Simulation summary

r²SCAN on HSE06 geometries predicts that Si on In's site next to interstitial O in bixbyite In2O3 (Ia-3) (charge +2, spin 1/2, on the In site with 6 O at a mean 2.19 Å, about C1 symmetry, nucleus: In with 6 O at 2.11 to 2.21 Å, 2.6 Å from the atom with the most spin) has an e²Qq/h of ¹¹⁵In of -111 MHz and a Voronoi atomic spin population ρ of -0.002 electrons.
DD-PBE0 on HSE06 geometries gives N on O's site in InGaZnO4 (P2/m) (Ga and Zn ordered in rows, charge +1, spin 1, on the O site with 2 Ga and 2 Zn at a mean 1.99 Å, about Cs symmetry, nucleus: In with 6 O at 2.14 to 2.21 Å, 4.59 Å from the atom with the most spin, mean of 2 alike) (remark: this charge is never the stable one) an e²Qq/h of ¹¹⁵In of 144 MHz and a Voronoi atomic spin population ρ of 0.000 electrons.